DFT results

At the r2SCAN+SOC level, a V(Ti) (q = 0) center in Al2Nb2Ti in #127 (30-atom cell) shows a density of states within about 0.4 eV of the Fermi level of 0.764 states/eV per atom.
According to DFT (PBEsol), Sn substituting for Ga in Sc4Au2CuGa in R-3m (1 in 4) has a density of states within about 0.4 eV of the Fermi level of 0.827 states/eV per atom.
At the HSE06+D3(BJ) level, a Bi(Mo) center (next to 5 S and 1 Se) in V2Mo2S7Se in #1 (1 in 4) (remark: doubtful: the cells may differ in a second way, such as a distortion that only some of them made, so their differences needn't come from the stated change) shows a density of states within about 0.4 eV of the Fermi level of 0.230 states/eV per atom.
At the SOGGA level, a Cr(Si) center in Mn3Si in #225 (1 in 8) (remark: doubtful) shows a density of states within about 0.4 eV of the Fermi level of 1.390 states/eV per atom, a spin polarisation near the Fermi level of 28.89 %, a net spin moment of the cell of 50.32 μB and a largest spin moment on one atom of 2.691 μB.
At the vdW-DF level, La2MgGe2 in #127 shows a density of states within about 0.4 eV of the Fermi level of 0.381 states/eV per atom.
At the BEEF-vdW level, a Ta(i) (q = 0) center in W3TaS3Se5 in #8 (24-atom cell) (remark: doubtful: the cells may differ in a second way, such as a distortion that only some of them made, so their differences needn't come from the stated change) shows a density of states within about 0.4 eV of the Fermi level of 0.279 states/eV per atom.
At the GAM level, In2Al2NPAs2 in #25 shows a density of states within about 0.4 eV of the Fermi level of 0.066 states/eV per atom and an energy of mixing from In4NPAs2 and Al4NPAs2 in the Pmm2 structure of 52.34 meV/atom.
According to DFT (PBEsol), a Fe(Si) center (6-fold site) in Pt2Si3 in #194 (4.17% Fe) has a density of states within about 0.4 eV of the Fermi level of 0.305 states/eV per atom, a spin polarisation near the Fermi level of -3.68 %, a net spin moment of the cell of 3.075 μB and a largest spin moment on one atom of 2.995 μB.
At the WC level, SnAuAg4 in #12 shows a density of states within about 0.4 eV of the Fermi level of 0.288 states/eV per atom.
At the r2SCAN meta-GGA level, SnPtS3Te in Cm shows a density of states within about 0.4 eV of the Fermi level of 0.127 states/eV per atom.
According to DFT (PBEsol), Ru substituting for Ir (4-fold site) in Y2Ir3PdGa4 in C222 (1 in 9) has a density of states within about 0.4 eV of the Fermi level of 0.545 states/eV per atom.
At the DFT-LDA level, a P(Te) center in ScTeSe in #63 (12.5% P) shows a density of states within about 0.4 eV of the Fermi level of 0.257 states/eV per atom.
At the r2SCAN meta-GGA level, La2Pd4Ga3Si in C222 shows a density of states within about 0.4 eV of the Fermi level of 0.551 states/eV per atom.
According to DFT-LDA, a Zn(Mo) center (site 1 of 2) in MoN in #159 (1 in 24) has a density of states within about 0.4 eV of the Fermi level of 0.391 states/eV per atom.
According to DFT (PBEsol), Al2NiW in #225 has a density of states within about 0.4 eV of the Fermi level of 0.847 states/eV per atom.
At the HSE06 hybrid DFT level, a V(Sb) (q = 0) center (site 2 of 2) in Sn3In3Au4Sb2 in #8 (36-atom cell) shows a density of states within about 0.4 eV of the Fermi level of 0.337 states/eV per atom.
At the r2SCAN+SOC level, a W(Ti) (q = 0) center (12-fold site) in In3WTi4 in #123 (32-atom cell) shows a density of states within about 0.4 eV of the Fermi level of 0.715 states/eV per atom.
According to r2SCAN meta-GGA, a neutral Mo vacancy in HfTiMoPd in P4mm (32-atom cell) has a density of states within about 0.4 eV of the Fermi level of 0.726 states/eV per atom.
At the r2SCAN+SOC level, a neutral Au vacancy (site 1 of 2) in Zr3Ti3Au2 in Pmm2 (32-atom cell) shows a density of states within about 0.4 eV of the Fermi level of 1.058 states/eV per atom.
According to r2SCAN meta-GGA, a Zr(Nb) center in SnNb2Ti in #131 (1 in 16) has a density of states within about 0.4 eV of the Fermi level of 1.172 states/eV per atom.
At the HSE06 hybrid DFT level, a V(Ti) (q = 0) center in Pt5TiP in #123 (28-atom cell) (remark: doubtful) shows a density of states within about 0.4 eV of the Fermi level of 0.206 states/eV per atom.
At the DFT-LDA level, a W(Nb) center in NbO in #221 (8.33% W) shows a density of states within about 0.4 eV of the Fermi level of 0.454 states/eV per atom.
At the WC level, rock-salt ScS in Fm-3m shows a density of states within about 0.4 eV of the Fermi level of 0.546 states/eV per atom.
According to DFT (PBEsol), a Zn(Ga) (q = 0) center in Ga2Zn3Sr in #191 (36-atom cell) has a density of states within about 0.4 eV of the Fermi level of 0.334 states/eV per atom.